{"formula": "orthorhombic scandium gallium silicide (Sc4Ga3Si)", "sg": "Pmm2, orthorhombic", "case": "V_Sc⁰ center (next to 3 Ga and 4 Si), 32-atom cell, μi = μi(pure element)", "xc": "LDA", "remark": "doubtful: it includes the strain energy of another functional's geometry", "formation enthalpy [eV]": 3.7}
{"formula": "tetragonal Ta3Pd2 intermetallic", "sg": "I4/mmm, tetragonal", "case": "V_Ta⁰ center (next to 5 Pd and 9 Ta), 25-atom supercell, Pd-rich conditions", "xc": "rSCAN", "remark": "doubtful: it includes the strain energy of another functional's geometry", "formation enthalpy [eV]": 2.5}
{"formula": "triclinic Bi3 Sb3 Se2 Te7", "sg": "P1, triclinic", "case": "Bi_i⁰ center, 30-atom cell, μi = μi(pure element)", "xc": "PET-MAD-S 1.6+D3(BJ) (machine-learned potential)", "formation enthalpy [eV]": 1.3}
{"formula": "Ga3As2Sb", "sg": "P-4m2", "case": "neutral Ga vacancy (site 2 of 3), 24-atom cell, from the pure elements", "xc": "OFR2", "remark": "doubtful: it includes the strain energy of another functional's geometry", "formation enthalpy [eV]": 2.7}
{"formula": "tetragonal calcium bismuth sulfide (Ca8Bi5S)", "sg": "I-4, tetragonal", "case": "V_Ca⁰ center (9-fold site), 28-atom cell, μi = μi(pure element)", "xc": "WC", "remark": "doubtful: it includes the strain energy of another functional's geometry", "formation enthalpy [eV]": 2.7}
{"formula": "hexagonal magnesium tantalum boride (MgTa3B8)", "sg": "P6/mmm, hexagonal", "case": "V_Ta⁰ center (site 2 of 2), 48-atom cell, μi = μi(pure element)", "xc": "PBEsol", "remark": "doubtful", "formation enthalpy [eV]": 2.7}
{"formula": "trigonal Al3 As4 In3 P2", "sg": "P3m1, trigonal", "case": "In_Al⁰ center (next to 4 P), 48-atom cell, μi = μi(pure element)", "xc": "r2SCAN+D3(BJ)-ATM", "formation enthalpy [eV]": 0.5}
{"formula": "cubic Ti3In intermetallic", "sg": "Pm-3m, cubic", "case": "Ti_In⁰ center, 32-atom supercell, In-rich conditions", "xc": "r2SCAN", "formation enthalpy [eV]": 1.1}
{"formula": "orthorhombic hafnium titanium vanadium oxide (Hf2TiVO8)", "sg": "Pmmm, orthorhombic", "case": "Va_Hf⁰ center (site 2 of 2), 36-atom cell, μi = μi(pure element)", "xc": "HSE06", "remark": "doubtful: it includes the strain energy of another functional's geometry", "formation enthalpy [eV]": 13.9}
{"formula": "tetragonal barium bismuth oxide (Ba7Bi3O2)", "sg": "I4/mmm, tetragonal", "case": "V_O⁰ center, 24-atom cell, μi = μi(pure element)", "xc": "r2SCAN", "formation enthalpy [eV]": 6.6}
{"formula": "trigonal indium gallium aluminum phosphide (In2Ga5AlP8)", "sg": "P3m1, trigonal", "case": "Li_i⁰ center, 48-atom cell, μi = μi(pure element)", "xc": "r2SCAN+D4", "remark": "doubtful: it includes the strain energy of another functional's geometry", "formation enthalpy [eV]": 0.5}
{"formula": "Zr7TaC4N4", "sg": "Pm", "case": "neutral C vacancy (site 3 of 4), 32-atom cell, from the pure elements", "xc": "PBEsol", "formation enthalpy [eV]": 0.5}
{"formula": "tetragonal MgAu6 intermetallic", "sg": "P4/mmm, tetragonal", "case": "V_Au⁰ center (12-fold site), 28-atom supercell, Mg-rich conditions", "xc": "PBEsol", "formation enthalpy [eV]": 0.3}
{"formula": "hexagonal iron aluminum germanide (Fe6AlGe)", "sg": "P-6m2, hexagonal", "case": "Ge_Fe⁰ center (site 2 of 2), 24-atom cell, μi = μi(pure element)", "xc": "HSE06", "remark": "doubtful: it includes the strain energy of another functional's geometry", "formation enthalpy [eV]": 0.5}
{"formula": "KLaGeSe4", "sg": "P21", "case": "neutral La vacancy, 28-atom cell, from the pure elements", "xc": "r2SCAN", "formation enthalpy [eV]": 8.3}
{"formula": "ZrIn2Ga", "sg": "P4/mmm", "case": "neutral In vacancy, 32-atom cell, from the pure elements", "xc": "PBEsol", "formation enthalpy [eV]": 0.7}
{"formula": "cubic ScIr2In intermetallic", "sg": "Fm-3m, cubic", "case": "Sc_In⁰ center, 32-atom cell, μi = μi(pure element)", "xc": "PBEsol", "formation enthalpy [eV]": -1.6}
{"formula": "tetragonal calcium yttrium palladium silicide (CaYPd5Si2)", "sg": "P4/mmm, tetragonal", "case": "Pd_i⁰ center, 36-atom cell, μi = μi(pure element)", "xc": "MS1", "remark": "doubtful: it includes the strain energy of another functional's geometry", "formation enthalpy [eV]": 1.8}
{"formula": "tetragonal Ti4Zn intermetallic", "sg": "I4/mmm, tetragonal", "case": "V_Ti⁰ center (next to 8 Ti and 4 Zn), 25-atom supercell, Ti-rich conditions", "xc": "PET-MAD-S 1.6 (machine-learned potential)", "remark": "doubtful: it relaxed to a cell whose proportions differ from the given one's by over 8%", "formation enthalpy [eV]": 1.9}
{"formula": "triclinic Al3 As2 Sb1", "sg": "P1, triclinic", "case": "V_Al⁰ center (site 5 of 6), 24-atom cell, μi = μi(pure element)", "xc": "PET-OMAD-S+D3(BJ) (machine-learned potential)", "formation enthalpy [eV]": 3.5}
{"formula": "monoclinic Ge3 Hf1 O8", "sg": "P2/m, monoclinic", "case": "Li_i⁰ center, 48-atom cell, μi = μi(pure element)", "xc": "mBEEF", "remark": "doubtful: it includes the strain energy of another functional's geometry", "formation enthalpy [eV]": -0.2}
{"formula": "Ca2AlGeAs", "sg": "P-1", "case": "neutral Ca vacancy (8-fold site), 30-atom cell, from the pure elements", "xc": "HSE06", "remark": "doubtful: it includes the strain energy of another functional's geometry", "formation enthalpy [eV]": 3.4}
{"formula": "Sb6S4Se2Te3", "case": "neutral S-on-Se antisite (3-fold site) in a sheet, 30-atom cell, from the pure elements", "xc": "LDA", "remark": "doubtful: it includes the strain energy of another functional's geometry", "formation enthalpy [eV]": -0.1}
{"formula": "Zn3GeSb4", "sg": "I-42m", "case": "neutral Zn vacancy (site 1 of 2), 32-atom cell, from the pure elements", "xc": "PBEsol", "formation enthalpy [eV]": 1.1}
{"formula": "Se1 Te2", "case": "V_Te⁰ center (3-fold site) in a sheet, 48-atom supercell, Se-rich conditions", "xc": "PBEsol", "formation enthalpy [eV]": 0.9}
{"formula": "Ti3TaAl2N2", "sg": "P3m1", "case": "neutral N interstitial, 32-atom cell, from the pure elements", "xc": "r2SCAN", "formation enthalpy [eV]": -1.1}
{"formula": "rhombohedral yttrium cadmium bismuth oxide (YCd2BiO6)", "sg": "R3, rhombohedral", "case": "O_i⁰ center, 30-atom cell, μi = μi(pure element)", "xc": "r2SCAN", "formation enthalpy [eV]": 1.4}
{"formula": "trigonal barium scandium tantalum oxide (Ba3Sc2TaO9)", "sg": "P-3m1, trigonal", "case": "Ta_i⁰ center, 30-atom cell, μi = μi(pure element)", "xc": "WC", "remark": "doubtful: it includes the strain energy of another functional's geometry", "formation enthalpy [eV]": 1.3}
{"formula": "tetragonal IrRh2Al3 intermetallic", "sg": "P4/mmm, tetragonal", "case": "V_Ir⁰ center, 24-atom cell, μi = μi(pure element)", "xc": "PBEsol", "formation enthalpy [eV]": 1.9}
{"formula": "monoclinic Al1 Ge1 La1 O5", "sg": "C2/c, monoclinic", "case": "V_O⁰ center (next to 2 Al), 32-atom cell, μi = μi(pure element)", "xc": "PBEsol", "formation enthalpy [eV]": 6.5}
{"formula": "trigonal S1 Se3 Tl2 Y2", "sg": "P3m1, trigonal", "case": "V_S⁰ center, 32-atom cell, μi = μi(pure element)", "xc": "PBEsol", "formation enthalpy [eV]": 4.0}
{"formula": "triclinic magnesium gold fluoride (MgAuF5)", "sg": "P-1, triclinic", "case": "V_F⁰ center (site 1 of 3), 28-atom cell, μi = μi(pure element)", "xc": "WC", "remark": "doubtful: it includes the strain energy of another functional's geometry", "formation enthalpy [eV]": 3.3}